Simulation summary

* Pb(N3)Br in Pnma: r2SCAN+rVV10 computed band-gap energy 2.82 eV
* CsSbO(OH)4 in I-4: HSE06 computed band-gap energy 4.91 eV
* Na$_{2}$ZrS$_{3}$ in C2/m: HSE06 computed band-gap energy 2.71 eV
* NaAl2Si2 in P-3m1: r2SCAN+rVV10 computed band-gap energy 0.00 eV
* K2(IO3)(NO3) in R3: r2SCAN computed band-gap energy 3.88 eV
* LaMgAsI$_{2}$ in P2/m: G0W0 with spin-orbit coupling computed band-gap energy 1.80 eV
* LiLuMgN$_{2}$ in P2/m: DD-r2SCANH with spin-orbit coupling computed band-gap energy 3.33 eV
* CaIn$_{2}$P$_{2}$ in P$\bar{3}$m1: HSE06 computed band-gap energy 0.89 eV
* lithium azide in I$\bar{4}$m2: r2SCAN computed band-gap energy 4.59 eV
* SrCdO2 in I41/amd: HSE06 computed band-gap energy 2.71 eV
* BiSbI$_{2}$ in C2/m: r2SCAN+rVV10 computed band-gap energy 0.97 eV
* GaAlSeS$_{2}$ in Imm2: HSE06+D3 computed band-gap energy 3.49 eV